Within PBEsol+D3(BJ)+U, a nanosheet of Ag2BrI (remark: doubtful) is found to have an E_vac − E_VBM of 5.8 eV. Cd2Zn2Se3Te in C2 (+0.5% biaxial strain in the (001) plane) was studied in GW (G0W0@r2SCAN), where its calculated smallest direct gap equals 1.683 eV. Within PET-OMAD-S (machine-learned potential), monoclinic Pd5AuAgIn5 in Cm (+0.5% biaxial strain in the (100) plane) is found to have a strain energy E_s of 0.524 meV atom⁻¹ and an avg. in-plane stress (+ = tension) of 0.842 GPa. hexagonal GdSH in P-6m2 was studied in MACE-MPA-0 (machine-learned potential), where its ΔH_f equals -1.6 eV atom⁻¹.